DFT-LDA run on tetragonal CuNiSi2Ti [I-4m2, #119] finished: density of states within about 0.2 eV of the Fermi energy = 0.371 states/eV per atom
PET-OMat-S (machine-learned potential) run on Pb4SiGe5 [Cm], on the lattice of Sn4SiGe5 finished: lowest Γ-point phonon frequency excluding acoustic modes (imaginary reported as negative) = 10.23 cm-1
GGA-PBEsol run on trigonal BaGe2LaSi2 [P-3m1, #164] finished: room-temperature resistivity = 43.3 uOhm cm
r²SCAN run on YRhZn [Cmcm] finished: cell volume per atom = 18.8 Å³ per atom
GGA-PBEsol run on orthorhombic GeTiV [Pmm2, #25] finished: density of states within about 0.2 eV of the Fermi energy = 0.707 states/eV per atom, GH = 45.78 GPa, Young's modulus (Voigt–Reuss–Hill average) = 125.4 GPa, ρ × λ (directional average) = 14.31 10⁻¹⁶ Ω m², isotropic Poisson ratio (VRH) = 0.369, aggregate compressional wave velocity VP = 5.836 km s⁻¹
PET-MAD-S 1.6 (machine-learned potential) run on Cs2LiAg3F6 [C2] (remark: without LO-TO splitting) finished: highest optical phonon frequency at Γ = 444 cm-1
HSE run on orthorhombic GeZr [Cmcm, #63], under biaxial strain of +3% in the (001) plane, other dimensions fixed finished: lowest Γ-point phonon frequency excluding acoustic modes (imaginary reported as negative) = 90.67 cm-1
MACE-MPA-0 (machine-learned potential) run on rhombohedral As3In4Sb [R3m, #160] (remark: without LO-TO splitting) finished: highest optical phonon frequency at Γ = 206 cm-1
GGA-PBEsol run on tetragonal CoIrNbSi2 [I-4m2, #119] finished: lowest Γ-point phonon frequency excluding acoustic modes (imaginary reported as negative) = 100.4 cm-1
r²SCAN run on monoclinic AsGe2Mg2P3 [C2, #5] finished: E_f = -0.39 eV atom⁻¹
AM05 run on cubic CoSiTa [F-43m, #216] finished: isotropic Poisson ratio (VRH) = 0.263, aggregate compressional wave velocity VP = 6.062 km s⁻¹, transverse acoustic velocity vT in polycrystalline form = 3.438 km s⁻¹, elastic Debye temperature θD = 467.9 K
MS-PBEl run on orthorhombic Fe2Ga3InMn2 [Fmmm, #69] (remark: not the ground state; doubtful: it includes the strain energy of another functional's geometry) finished: enthalpy of mixing ΔH_mix from the P4/mmm end members MnFeGa2 and MnFeIn2 = 59.02 meV per atom
r²SCAN run on orthorhombic AlBN2 [Pmc2_1, #26], (001) plane strained biaxially by -0.5% finished: cell volume per atom = 8.0 Å³ per atom
GGA-PBEsol run on cubic HfIn4W [F-43m, #216] finished: density of states within about 0.2 eV of the Fermi energy = 0.809 states/eV per atom
N12 run on tetragonal BeBi4Si2Zn [I-4, #82] finished: E_f = 0.36 eV atom⁻¹
HSE run on hexagonal Cu2Mg3Sc3 [P-62m, #189] finished: density of states within about 0.2 eV of the Fermi energy = 0.728 states/eV per atom
PBEsol+D3(BJ) run on trigonal Al2Mg2S2Se3 [P-3m1, #164] finished: E_f = -1.15 eV atom⁻¹
GGA-PBEsol run on triclinic Al2In2Se3Sr2Te5 [P1, #1] finished: aggregate compressional wave velocity VP = 3.048 km s⁻¹, transverse acoustic velocity vT in polycrystalline form = 1.728 km s⁻¹, elastic Debye temperature θD = 181.0 K
PET-MAD-S 1.6 (machine-learned potential) run on Mo2O3 [R-3c], +0.5% uniaxial strain along [11-20] (remark: without LO-TO splitting) finished: highest optical phonon frequency at Γ = 660 cm-1
DFT-LDA run on orthorhombic Ge4SiSn3 [Pmm2, #25], pressure: 3 GPa finished: density of states within about 0.2 eV of the Fermi energy = 0.075 states/eV per atom
PET-MAD-S 1.6 (machine-learned potential) run on Sn7Pb [P-43m] finished: GH = 17.73 GPa, Young's modulus (Voigt–Reuss–Hill average) = 45.93 GPa, highest zone-center phonon frequency of the computed cell = 176.4 cm-1, enthalpy of mixing ΔH_mix with respect to pure Fd-3m tin and Fd-3m lead = 10.57 meV per atom, isotropic Poisson ratio (VRH) = 0.295, aggregate compressional wave velocity VP = 3.209 km s⁻¹
PET-MAD-S 1.6+D3(BJ) (machine-learned potential) run on monoclinic CdHgSe4Zn2 [Cm, #8], ε_[100] = -2%, uniaxial finished: lowest Γ-point phonon frequency excluding acoustic modes (imaginary reported as negative) = 25.00 cm-1
HSE12s run on cubic F6RbTc [Fm-3m, #225], (110) plane strained biaxially by +3% (remark: doubtful) finished: theoretical band gap = 2.88 eV
GGA-PBEsol run on rhombohedral AlKSe2 [R-3m, #166] finished: elastic Debye temperature θD = 307.8 K
rVV10 run on TaWV2S8 [Pmm2], +0.8% biaxial strain in the (010) plane finished: total magnetic moment per atom = 0.15 μB/atom
MACE-MPA-0 (machine-learned potential) run on orthorhombic AgW5 [Cmmm, #65], under biaxial strain of +2% in the (001) plane, other dimensions fixed finished: lowest Γ-point phonon frequency excluding acoustic modes (imaginary reported as negative) = 58.12 cm-1
GGA-PBEsol run on Ta2WAl3 [R-3m] finished: density of states within about 0.2 eV of the Fermi energy = 0.627 states/eV per atom, GH = 108.5 GPa, Young's modulus (Voigt–Reuss–Hill average) = 273.0 GPa, second-order elastic constant C11 = 322.5 GPa, second-order elastic constant C12 = 133.9 GPa, second-order elastic constant C13 = 111.7 GPa
GGA-PBEsol run on trigonal GePb2Si5 [P3m1, #156] finished: second-order elastic constant C33 = 133.0 GPa, second-order elastic constant C44 = 29.48 GPa, isotropic Poisson ratio (VRH) = 0.278, aggregate compressional wave velocity VP = 4.457 km s⁻¹, transverse acoustic velocity vT in polycrystalline form = 2.470 km s⁻¹, elastic Debye temperature θD = 281.6 K
HSE run on rhombohedral Ba2STe [R3m, #160] finished: cell volume per atom = 50.5 Å³ per atom
r²SCAN run on rhombohedral Ag8F6S [R-3, #148] finished: electron effective mass m* = 0.36 m_0
MACE-MPA-0 (machine-learned potential) run on rhombohedral CoMnO3 [R3, #146] finished: cell volume per atom = 10.4 Å³ per atom
r²SCAN run on hexagonal MoN2 [P-6m2, #187], (0001) plane strained biaxially by -3% finished: E_strained − E_unstrained = 38.54 meV per atom, mean in-plane stress σ∥ (positive = tensile) = -22.32 GPa